Computed values

[r²SCAN] NaLiHgO2 (space group P4/nmm), (100)-oriented surface: surface formation energy = 0.2 J m⁻²
[r²SCAN] Cu2ZrO4 (space group R-3m): enthalpy of formation = -1.7 eV per atom
[r²SCAN] VBN2 (space group P63mc): magnetization M = 0.0 μ_B/atom
[r²SCAN+DMFT at 600 K] TlRhO3 (space group Fd-3m), double counting: following, bands: r2scan, kelvin: 600: magnetic-ion contribution to the states at the poorer edge of the DMFT gap (0 if there is no gap or a wide band sets it) = 0.00 %
[r²SCAN] TaMnAl (space group Cmcm), (101)-oriented surface: surface formation energy = 2.4 J m⁻²
[r²SCAN+rVV10] cadmium(II) telluride (space group P-3m1): ρ = 5.91 g/cm3, energy above the convex hull of competing phases = 91 meV per atom, cohesive energy (E_coh) = 2.33 eV per atom; vs experiment: CdTe (F-43m): density = 5.85 g/cm³ (polycrystal, hot-pressed), cohesive energy = 2.06 eV per atom (heats of formation)
[r²SCAN+U+rVV10] tungsten dioxydichloride (space group Pmc21): magnetization M = 0.0 μ_B/atom
[r²SCAN+rVV10] Cu3AlP2 (space group R3m): enthalpy of formation = -0.2 eV per atom
[r²SCAN] aluminium metaborate (space group C2/c): shear modulus G = 189 GPa, Young's modulus of elasticity = 448 GPa
[r²SCAN] Hf2TaWTc3Zn (space group P4mm): enthalpy of formation = -0.4 eV per atom
[GGA-PBEsol] V8ReGe (space group P2/m), (101)-oriented surface: surface formation energy = 2.9 J m⁻²
[r²SCAN] YCoC (space group P4/mmm), (110)-oriented surface: electron work function = 3.7 eV